DFT results

Within CCSD(T)//ωB97X-D3(BJ), gaseous YH3 (name: yttrium trihydride) (remark: not checked against measurements) is found to have a vertical ionization potential of 9.58 eV, an adiabatic ionisation energy to the rearranged cation of 7.56 eV, a vertical electron affinity of 0.54 eV, an adiabatic electron affinity Eea of 0.89 eV and an E(neutral) − E(anion) at the anion's equilibrium geometry of 1.03 eV.
Within RPBE//r2SCAN+rVV10, the reaction C6H13S* + H2 → HexSH + H* at a full inhibitor layer of hexanethiol (bound by HexSH → C6H13S* + ½ H2; 6.1 per nm²) on pristine W(110) (1.48 nm² cell) (remark: r2SCAN+rVV10 missed its lab check on layers' densities and losses; the reference surface relaxed to a lower form) is found to have an overall energy change of reaction from isolated reactants to isolated products of -0.88 eV.
Within harmonic transition-state theory on r2SCAN+rVV10//rev-vdW-DF2, scission of a ring bond in cyclo[C(CH3)(O)CHCHCHCH]*, yielding CH3C(O)CHCHCHCH*, on Rh(211) (remark: the same calculation in rev-vdW-DF2 missed its lab check on barriers; the slab's lower magnetic state isn't used) is found to have a log10 of the forward rate constant in s⁻¹ at 200 °C of 5.5, a log10 of the forward rate constant in s⁻¹ at 300 °C of 6.9, a log10 of the forward rate constant in s⁻¹ at 400 °C of 7.9 and a log₁₀ of the backward rate constant kb (s⁻¹) at 300 °C of 1.9.
the oxidation of Si(GeH3)(SiH3)2-H (a cluster analogue of SiGe) at its Si-H bond by ethaneperoxoic acid in aqueous media (3 further explicit waters, etchant at 1 mol/L, one-step oxidation) was studied in r2SCAN-D4/SMD//B3LYP-D4 (remark: this method missed its lab check; the change with temperature is unreliable; B3LYP-D4 and ωB97M-V disagree, so the saddle may be misplaced), where its lg(k/s⁻¹) per bond from Eyring theory at 80 °C and c(etchant) = 1 mol/L equals 0.1.
Within r2SCAN + T-matrix and Boltzmann transport, P replacing O (P_O) in β-Ga2O3 (C2/m, No. 12) (threefold (two tetrahedral Ga neighbors) O site, charge -1, P relaxed off the site, no free-carrier scattering, 1e20 defects/cm³) (remark: this method missed its lab check on dopants that give free carriers; the defect's scattering is probably a little low) is found to have an avg. phonon-defect scattering rate (ΔIFC only, f = 1.5 THz) of 9.9 ns⁻¹, an avg. phonon-defect scattering rate (ΔIFC only, f = 2 THz) of 72 ns⁻¹, an avg. phonon-defect scattering rate (ΔIFC only, f = 3 THz) of 110 ns⁻¹, an avg. phonon-defect scattering rate (ΔIFC only, f = 4 THz) of 100 ns⁻¹ and an avg. phonon-defect scattering rate (ΔIFC only, f = 6 THz) of 96 ns⁻¹.
Within DFT-LDA, polar orthorhombic HfO2 (space group 29) with cation-site Nd at 6.25% and compensating O vacancies on 1.56% of the O sublattice ((001) film at -2% biaxial strain, one quasi-random Hf30Nd2O63 cell, single domain, axis 1 the long one and 3 along the polarization as counted from fluorite) (remark: not checked against measurements) is found to have a d33,f along the film normal of -2.90 pm/V.
Interstitial H complexed with P replacing Si (H_i–P_Si) in Si2N2O (Cmc21, No. 36) (charge +1, spin 1/2, about C1 symmetry) was studied in r2SCAN on HSE06 geometries (remark: this charge is never the stable one), where its summed spin population Σρ(H) equals 0.84 electrons, its summed spin population Σρ(N) equals 0.11 electrons, its summed spin population Σρ(O) equals 0.06 electrons, its summed spin population Σρ(P) equals 0.00 electrons and its summed spin population Σρ(Si) equals 0.00 electrons.
Within binary-encounter-Bethe (BEB) theory on Hartree-Fock orbitals with an ωB97M-V threshold, gaseous HfCl3(NEt2) (name: trichloro(diethylamido)hafnium) (remark: not checked against measurements; Hartree-Fock's electronic state may differ from DFT's) is found to have a 70 eV total electron ionisation (EI) cross-section of 24.6 Å², a 100 eV total electron ionisation (EI) cross-section of 24.0 Å², a 200 eV total electron ionisation (EI) cross-section of 19.0 Å², a 500 eV total electron ionisation (EI) cross-section of 11.1 Å² and a 1000 eV total electron ionisation (EI) cross-section of 6.73 Å².
Interstitial Pd (Pd_i) in C (Fd-3m, No. 227) was studied in G0W0 from r2SCAN + r2SCAN relaxation energies (remark: a lower state may be missing; not converged with the cell's size; less sure for a partly filled d or f shell; the host's gap may be too narrow; a doubtful quasiparticle; not checked against measurements), where its trap level Et − Ev (-1/-2) equals 5.22 eV.
Ni in place of one Mo atom 4.1 Å below the Si-terminated Mo3Si(110) surface was studied in rev-vdW-DF2 (remark: this method missed its lab check on pure metals), where its substitution energy relative to bulk Mo and ferromagnetic bulk Ni equals 1.12 eV.
Within B2GP-PLYP-D3(BJ)//ωB97X-D3(BJ), the gas-phase ion-pair formation e⁻ + Cu(thd) → Cu⁺ + thd⁻ + e⁻ (thd: 2,2,6,6-tetramethyl-3,5-heptanedionato) (remark: not checked against measurements) is found to have a thermodynamic threshold (T = 0 K) of 8.52 eV.
RuO4 adsorbed on a full inhibitor layer of acetylacetone (enol) (bound by Hacac → C5H7O2* + ½ H2; 2.5 per nm²), less one molecule per cell, on bare Ru(0001) (1.57 nm² cell) was studied in optB88-vdW//r2SCAN+rVV10 (remark: not checked against measurements), where its E_ads of the molecule (negative = bound) equals -4.12 eV.
The band of the bend of OH bonded to Hf (3 modes per cell) on hydroxylated monoclinic HfO2(-111), with 2.3 terminal OH, 2.3 bridging OH and 2.3 H2O per nm² (1.3 nm² cell) was studied in r2SCAN+rVV10 (remark: such values missed their lab check in r2SCAN+rVV10), where its lower end of the band's harmonic frequency range equals 703 cm^-1 and its harmonic wavenumber of the highest mode in the band equals 711 cm^-1.
the reaction FeBr2(g) + e⁻ → FeBr⁺(g) + Br(g) + 2e⁻ was studied in CCSD(T)//ωB97X-D3(BJ) (remark: not checked against measurements), where its thermodynamic threshold (T = 0 K) equals 11.96 eV.
Within r2SCAN meta-GGA, an O atom (bonded to 1 In, 1 Ga and 2 Zn; 3.02 Å from the defect) at an O vacancy holding one H (charge +1; as H on metal; the missing O was bonded to 3 In; nearest metals In at 2.0 Å, In at 2.1 Å, In at 2.3 Å, Zn at 3.1 Å and In at 3.1 Å) in amorphous InGaZnO4 (a-InGaZnO4) (remark: such values missed their lab check; a learned potential made the glass) is found to have a ¹⁷O C_Q of -1.66 MHz and an asymmetry parameter of the nuclear quadrupole interaction of 0.64.
the aqueous ligand substitution [WO2(OH)2(H2O)2] + H2O2 → [WO(O2)(OH)2(H2O)2] + H2O (ligand, in any protonation state: peroxide) was studied in r2SCAN-D4/SMD//B3LYP-D4 with no outer waters (remark: not checked against measurements, and ωB97M-V/SMD's mean absolute error on binding constants is 8.1 log units), where its log K at 25 °C equals 4.2.